First-principles data

| Compound | Space group | System | Functional | Remark | Result |
|---|---|---|---|---|---|
| InTiS2 | R-3m, rhombohedral | - | r²SCAN+rVV10 | - | calculated bandgap 0.0 eV |
| Rb5Hf2Cl13 | C2/m, monoclinic | - | DFT-HSE06 | - | calculated smallest valence-to-conduction band separation at the same k-point 4.43 eV |
| Hf2TiSb | I4/mcm, tetragonal | - | DFT-r2SCAN | - | ΔHf -0.4 eV per atom |
| PbAcO2Cl | Cmcm, orthorhombic | - | DFT-r2SCAN | - | crystal density 7.85 g/cm^3; energy relative to the most stable decomposition products 39 meV atom⁻¹; cohesive energy per atom 5.24 eV per atom |
| Ta9Cd2C9 | I4/mmm | - | DFT-r2SCAN | - | ΔHf -0.5 eV per atom |
| PbTe | P63/mmc | temperature: 600, bands: hse06, doping: 20 | Boltzmann transport with scattering in proportion to the density of states (r²SCAN's bands fitted to HSE06's, with spin-orbit coupling) | - | Seebeck coefficient at 600 K and an electron concentration of 10²⁰ cm⁻³ with a scattering rate proportional to the density of states 16 μV K⁻¹; Seebeck coefficient α at 600 K for 10²⁰ cm⁻³ hole doping with relaxation time τ ∝ 1/DOS -69 μV K⁻¹ |
| CaGe4Sb3Te2 | R-3m, rhombohedral | - | DFT-r2SCAN | - | width of the hyperbolic energy window 0.00 eV; CIELAB chroma 1; perceptual lightness L* 89; CIELAB red–green component 0.00; CIE b* -1; minimum plasma frequency over polarization directions 1.38 eV |
| RbMoB3O8 | P1, triclinic | - | DFT-r2SCAN | - | total magnetic moment per atom 0.0 μB per atom |
| K2NiF4-type K2MgF4 | - | - | DFT-r2SCAN | - | high-frequency dielectric constant 1.96; frequency of the lowest-lying optical mode 117 cm⁻¹; maximum zone-center phonon frequency with LO-TO splitting 552 cm⁻¹; 1/ε∞ − 1/ε_0 0.341 |
| Na2SrHgSb2 | Pmc21, orthorhombic | temperature: 300 | Boltzmann equation in PET-MAD, on a structure that the potential relaxed and DFT didn't | - | ratio of coherences' conductivity κC to total lattice thermal conductivity at 300 K (Boltzmann equation, machine-learned force field) 35 %; four-phonon scattering fraction for heat-carrying phonons at 300 K (BTE, MLIP) 14 %; phonon mean free path at 50% cumulative lattice thermal conductivity at 300 K (BTE, machine-learning potential) 5.3 nm |
| SrZnBi2 | I4/mmm, tetragonal | - | r²SCAN+rVV10, for the best-conducting or the mean polarisation | above a zero of ε1 at 1.58 eV that is too damped to count | energy of the lowest-lying plasmon mode for the most conducting or the mean polarization 12.62 eV |
| ZnSi2C4 | R-3m, rhombohedral | - | DFT-r2SCAN | - | volume per atom 20 Å³/atom |